1. amorphous InGaZnO4 cooled from the melt at 270 K/ps, In atom (bonded to 6 O; 3.59 Å from the defect) at interstitial H (charge -1; as H on metal; nearest metals Zn at 1.6 Å, In at 1.8 Å, Ga at 2.5 Å, Zn at 3.0 Å and In at 3.2 Å): HSE06 on r²SCAN geometries (remark: such values missed their lab check, which had only other elements; a learned potential made the glass; usually not the lowest form at this charge) quadrupole coupling C_Q of ¹¹⁵In -264 MHz